Computed values

LDA (VWN) gives the (11-20) NbCu2 surface (P6/mmm) (10.6 Å thin film) (remark: doubtful: it includes the strain energy of another functional's geometry) a specific surface energy of 2.6 J m-2.
PBEsol predicts that the (11-20) Hf3N surface (P6322) (5.5 Å thin film) has a specific surface energy of 2.7 J m-2.